compound; symmetry; case; functional; result
InB3N4; P-43m; -0.75% biaxial strain in the (001) plane; GGA-PBE; "energy relative to the unstrained cell 1.464 meV/atom; mean in-plane stress, positive in tension -3.652 GPa"
hexagonal diamond Si; P63/mmc, #194; uniaxially strained by +0.8% along [11-20]; rSCAN; "energy relative to the unstrained cell 0.720 meV/atom; uniaxial stress, positive in tension 1.437 GPa"
hcp Ti; -; under biaxial strain of -0.8% in the (0001) plane; GFN1-xTB (tight binding); "energy relative to the unstrained cell 1.932 meV/atom; mean in-plane stress, positive in tension -2.235 GPa"
rock-salt CHf; -; under biaxial strain of -1% in the (001) plane; PET-OMAD-S (machine-learned potential); "energy relative to the unstrained cell 4.474 meV/atom; mean in-plane stress, positive in tension -5.985 GPa"
SnSi5; I-4m2; -1.5% biaxial strain in the (001) plane; LDA; "energy relative to the unstrained cell 4.708 meV/atom; mean in-plane stress, positive in tension -2.295 GPa"
antifluorite Na2O; -; uniaxially strained by -1% along [001]; GGA-PBEsol; "energy relative to the unstrained cell 0.465 meV/atom; uniaxial stress, positive in tension -1.020 GPa"
3C-SiC; F-43m; +2% uniaxial strain along [001]; GFN1-xTB (tight binding); "energy relative to the unstrained cell 3.452 meV/atom; uniaxial stress, positive in tension 4.958 GPa"
zinc-blende InP; -; under biaxial strain of -0.5% in the (001) plane; GFN1-xTB (tight binding); "energy relative to the unstrained cell 0.318 meV/atom; mean in-plane stress, positive in tension -0.395 GPa"
CSi2Sn; Fmm2, #42; uniaxially strained by +1% along [001]; PET-OMat-S (machine-learned potential); "energy relative to the unstrained cell 0.866 meV/atom; uniaxial stress, positive in tension 1.503 GPa"
B3 BeTe; -; (001) in-plane biaxial strain of +2.25%, no out-of-plane cell relaxation; GGA-PBEsol; "energy relative to the unstrained cell 9.197 meV/atom; mean in-plane stress, positive in tension 2.870 GPa"
zinc-blende SeZn; F-43m, #216; (111) in-plane biaxial strain of +2%, no out-of-plane cell relaxation; Stillinger-Weber (force field); "energy relative to the unstrained cell 8.502 meV/atom; mean in-plane stress, positive in tension 2.994 GPa"
Cu; Fm-3m, #225; under biaxial strain of -2.25% in the (001) plane; SevenNet-0 (machine-learned potential); "energy relative to the unstrained cell 5.176 meV/atom; mean in-plane stress, positive in tension -3.341 GPa"